Calculations on an isolated pair of neutral Hf and Hg atoms (lowest electronic state found, spin-unrestricted) with scalar-relativistic MP2 (remark: unlike r2SCAN's) yield a number of excess majority-spin electrons at a distance of 1.8 Å of 2 and a number of excess majority-spin electrons at a distance of 2 Å of 2.